PBEsol run on InGa2As2Sb [Cm] finished: G_VRH = 32.33 GPa, E_VRH = 81.75 GPa, Hill-averaged Poisson ratio = 0.264, calculated Vickers hardness (empirical relation) = 4.883 GPa, longitudinal sound speed in the polycrystalline material = 4.271 km s⁻¹, S-wave velocity of the polycrystalline material = 2.418 km s⁻¹
PET-OMat-S (machine-learned potential) run on VRhNiZn [P4mm] finished: G_VRH = 56.01 GPa, E_VRH = 151.4 GPa, C11 = 237.0 GPa, C12 = 110.7 GPa, C13 = 158.7 GPa, C33 = 195.1 GPa
PBEsol run on Mg₆CdZnO₈ [C2/m, no. 12] finished: G_VRH = 92.65 GPa, E_VRH = 232.3 GPa, Hill-averaged Poisson ratio = 0.254
PET-OMat-S (machine-learned potential) run on Sr₂CaBN₃ [P4/mmm, no. 123] finished: G_VRH = 28.44 GPa, E_VRH = 74.96 GPa, C11 = 139.1 GPa, C12 = 29.06 GPa, C13 = 42.60 GPa, C33 = 112.2 GPa
PET-MAD-S 1.6 (machine-learned potential) run on Ba₄Sr₄Si₃Ge [P4̄3m, no. 215] finished: G_VRH = 14.43 GPa, E_VRH = 36.92 GPa, largest normal-mode wavenumber at the simulation cell's Brillouin-zone center = 206.7 cm⁻¹, ΔH_mix relative to BaSrSi (F4̄3m) and BaSrGe (F4̄3m) = -0.265 meV per atom, Hill-averaged Poisson ratio = 0.279, longitudinal sound speed in the polycrystalline material = 3.575 km s⁻¹
SevenNet-0 (machine-learned potential) run on Mg₅MnS₆ [C2/m, no. 12] finished: G_VRH = 30.07 GPa, E_VRH = 78.46 GPa, Hill-averaged Poisson ratio = 0.305
PET-OMAD-S (machine-learned potential) run on Y₄CSeS [Imma, no. 74] finished: G_VRH = 40.53 GPa, E_VRH = 101.8 GPa, largest normal-mode wavenumber at the simulation cell's Brillouin-zone center = 434.1 cm⁻¹, ΔH_mix relative to Y₄CS₂ (Cmmm) and Y₄CSe₂ (Cmmm) = 13.12 meV per atom, Hill-averaged Poisson ratio = 0.256, longitudinal sound speed in the polycrystalline material = 5.024 km s⁻¹
PET-OMAD-S+D3(BJ) (machine-learned potential) run on TeS [C2, no. 5] (remark: doubtful: it relaxed to a cell whose proportions differ from the given one's by over 8%) finished: G_VRH = 16.53 GPa, E_VRH = 42.53 GPa, Hill-averaged Poisson ratio = 0.286
SG4 run on KNa₂Au₃As₂ [R3̄m, no. 166] finished: G_VRH = 16.15 GPa, E_VRH = 41.90 GPa, C11 = 55.79 GPa, C12 = 25.36 GPa, C13 = 21.79 GPa, C33 = 60.85 GPa
MEAM (force field) run on Ag₈Cu [R3̄, no. 148] finished: G_VRH = 34.71 GPa, E_VRH = 94.65 GPa, C11 = 174.5 GPa, C12 = 90.86 GPa, C13 = 80.25 GPa, C33 = 188.5 GPa
PET-OMAD-S (machine-learned potential) run on Cu₄Si₂Te₃Se₃ [P1, no. 1] finished: G_VRH = 26.20 GPa, E_VRH = 69.19 GPa, largest normal-mode wavenumber at the simulation cell's Brillouin-zone center = 387.9 cm⁻¹, ΔH_mix relative to Cu₂SiSe₃ (Cc) and Cu₂SiTe₃ (Cc) = 11.74 meV per atom, Hill-averaged Poisson ratio = 0.321, longitudinal sound speed in the polycrystalline material = 4.190 km s⁻¹
PET-OMat-S (machine-learned potential) run on MnGaGe [P4/nmm, no. 129] finished: G_VRH = 52.34 GPa, E_VRH = 134.5 GPa, C11 = 144.1 GPa, C12 = 94.51 GPa, C13 = 62.74 GPa, C33 = 215.7 GPa
r²SCAN run on Ba₃As₂O₂Se₆ [P3̄m1, no. 164] finished: G_VRH = 9.82 GPa, E_VRH = 26.44 GPa, C11 = 32.93 GPa, C12 = 23.45 GPa, C13 = 18.88 GPa, C33 = 82.08 GPa
MACE-MPA-0+D3(BJ) (machine-learned potential) run on AgGaP₂S₆ [C2, no. 5] finished: G_VRH = 18.75 GPa, E_VRH = 47.77 GPa, Hill-averaged Poisson ratio = 0.274
PET-OMat-S (machine-learned potential) run on Y₆In₂N [Fm3̄m, no. 225] finished: G_VRH = 40.37 GPa, E_VRH = 99.37 GPa, C11 = 108.8 GPa, C12 = 37.86 GPa, C44 = 44.04 GPa, Hill-averaged Poisson ratio = 0.231
r²SCAN run on half-Heusler LiMgBi [F-43m] finished: G_VRH = 25.32 GPa, E_VRH = 61.14 GPa, C11 = 62.91 GPa, C12 = 20.78 GPa, C44 = 28.63 GPa, Hill-averaged Poisson ratio = 0.207
PET-OMAD-S (machine-learned potential) run on TaRu₅Si₄ [P4/mmm, no. 123] finished: G_VRH = 87.95 GPa, E_VRH = 236.0 GPa, C11 = 407.5 GPa, C12 = 128.7 GPa, C13 = 208.3 GPa, C33 = 325.9 GPa
MACE-MPA-0 (machine-learned potential) run on Cd₃SnTe₄ [Pm3̄m, no. 221] finished: G_VRH = 20.15 GPa, E_VRH = 52.06 GPa, largest normal-mode wavenumber at the simulation cell's Brillouin-zone center = 89.24 cm⁻¹, ΔH_mix relative to SnTe (Fm3̄m) and CdTe (Fm3̄m) = -7.724 meV per atom, Hill-averaged Poisson ratio = 0.291, longitudinal sound speed in the polycrystalline material = 3.183 km s⁻¹
MACE-MPA-0 (machine-learned potential) run on MgCdSe2 [I-42d] finished: G_VRH = 15.34 GPa, E_VRH = 41.03 GPa, C11 = 53.57 GPa, C12 = 36.00 GPa, C13 = 36.49 GPa, C33 = 54.10 GPa
PET-OMat-S (machine-learned potential) run on Ca₃HfZr₂N₆ [C2/m, no. 12] finished: G_VRH = 123.1 GPa, E_VRH = 293.7 GPa, Hill-averaged Poisson ratio = 0.193, longitudinal sound speed in the polycrystalline material = 7.426 km s⁻¹, S-wave velocity of the polycrystalline material = 4.580 km s⁻¹, Debye temperature ΘD from the average sound velocity = 634.4 K
MACE-MPA-0 (machine-learned potential) run on VIrRh₄ [Cmmm, no. 65] finished: G_VRH = 149.7 GPa, E_VRH = 381.2 GPa, Hill-averaged Poisson ratio = 0.274, longitudinal sound speed in the polycrystalline material = 6.098 km s⁻¹, S-wave velocity of the polycrystalline material = 3.404 km s⁻¹, Debye temperature ΘD from the average sound velocity = 467.8 K
PET-OMAD-S (machine-learned potential) run on Sc5SeS5 [C2/m] finished: G_VRH = 52.18 GPa, E_VRH = 129.0 GPa, Hill-averaged Poisson ratio = 0.236, longitudinal sound speed in the polycrystalline material = 6.378 km s⁻¹, S-wave velocity of the polycrystalline material = 3.751 km s⁻¹, Debye temperature ΘD from the average sound velocity = 464.8 K
SevenNet-0 (machine-learned potential) run on Fe₄CoNi₁₅ [P4/mmm, no. 123] finished: G_VRH = 57.30 GPa, E_VRH = 155.2 GPa, C11 = 224.2 GPa, C12 = 155.0 GPa, C13 = 154.7 GPa, C33 = 221.3 GPa
PBEsol run on CsFeGaF₆ [P312, no. 149] finished: G_VRH = 10.24 GPa, E_VRH = 28.03 GPa, C11 = 66.41 GPa, C12 = 46.49 GPa, C13 = 19.35 GPa, C33 = 40.28 GPa